| Crystal | Case | Method | Remark | Result |
|---|---|---|---|---|
| C_i near the SiO$_{2}$/4H-SiC(1$\bar{1}$00) interface | 0.9 Å into the 4H-SiC from interface 1, bonded to 3 C at charge +2, bonded to 3 C + 1 Si at charge -2 | hybrid DFT (HSE06) | one site in one model; includes a wider rearrangement of the stack; the defect moves or rebonds away from this site; this method missed its lab check | +1/0 CTL referenced to the VBM of amorphous SiO$_{2}$ 3.73 eV; separation between the amorphous SiO$_{2}$ conduction-band edge and the +1/0 trap level, E$_{C}$ − E$_{t}$ 3.74 eV; thermodynamic transition level ε(0/-1) relative to the 4H-SiC valence band maximum 2.93 eV; ε(0/-1) relative to the conduction band minimum of 4H-SiC, measured downward 0.20 eV; 0/-1 CTL referenced to the VBM of amorphous SiO$_{2}$ 5.08 eV; separation between the amorphous SiO$_{2}$ conduction-band edge and the 0/-1 trap level, E$_{C}$ − E$_{t}$ 2.39 eV |
| an O vacancy near the interface of orthorhombic HfO2(100) on amorphous SiO2 | 1.8 Å into the orthorhombic HfO2 from interface 2, at a site bonded to 3 Hf | hybrid DFT (HSE06) | one site in one model; not converged with the cell's size; this method missed its lab check | +1/0 CTL referenced to the VBM of amorphous SiO$_{2}$ 4.45 eV; separation between the amorphous SiO$_{2}$ conduction-band edge and the +1/0 trap level, E$_{C}$ − E$_{t}$ 3.02 eV; Fermi energy, from the orthorhombic HfO$_{2}$ VBM, at which charge states 0 and -2 are equally stable 5.13 eV; (0/-2) charge transition level relative to the o-HfO$_{2}$ CBM, measured downward 0.90 eV; 0/-2 CTL referenced to the VBM of amorphous SiO$_{2}$ 5.54 eV; separation between the amorphous SiO$_{2}$ conduction-band edge and the 0/-2 trap level, E$_{C}$ − E$_{t}$ 1.93 eV |
| interstitial H near the interface of SiO2 on Si0.75Ge0.25(110) strained to Si | 1.3 Å into the amorphous SiO2 from interface 1, bonded to 1 O at charge +1, bonded to 1 Si at charge -1 | hybrid DFT (HSE06) | one site in one model; a metastable level; its rebonding leaves an atom further out short of a bond; this method missed its lab check | 0/-1 CTL referenced to the VBM of amorphous SiO$_{2}$ 4.07 eV; separation between the amorphous SiO$_{2}$ conduction-band edge and the 0/-1 trap level, E$_{C}$ − E$_{t}$ 3.40 eV |
| Si vacancy near the SiO$_{2}$/Si(111) interface | 3.8 Å into Si from interface 2, 4-fold Si-coordinated site | hybrid DFT (HSE06) | one site in one model; one charge is only metastable; a nearby site is lower; a lower state of another sort isn't counted; includes a wider rearrangement of the stack; the defect moves or rebonds away from this site; this method missed its lab check | 0/-1 CTL referenced to the VBM of amorphous SiO$_{2}$ 4.81 eV; separation between the amorphous SiO$_{2}$ conduction-band edge and the 0/-1 trap level, E$_{C}$ − E$_{t}$ 2.66 eV |
| interstitial H near the SiO$_{2}$/Si$_{0.5}$Ge$_{0.5}$(001) interface, with the Si$_{0.5}$Ge$_{0.5}$ strained to Si | amorphous SiO$_{2}$ layer, 0.6 Å away from interface 1, bonded to 1 silicon atom(s) when the charge is +1 and 1 when it is -1 | hybrid DFT (HSE06) | one site in one model; includes a wider rearrangement of the stack; its rebonding leaves an atom further out short of a bond; this method missed its lab check | 0/-1 CTL referenced to the VBM of amorphous SiO$_{2}$ 4.72 eV; separation between the amorphous SiO$_{2}$ conduction-band edge and the 0/-1 trap level, E$_{C}$ − E$_{t}$ 2.75 eV |